Calculated properties

1. O vacancy near the amorphous HfO2/amorphous Al2O3 interface, 5.2 Å from interface 2 in a-HfO2, coordinated by 4 Hf: DFT (r2SCAN) (remark: one site in one model; the glass itself may hold the carrier; the same calculation in HSE06 missed its lab check) Et − Ev (0/-1), a-HfO2 4.02 eV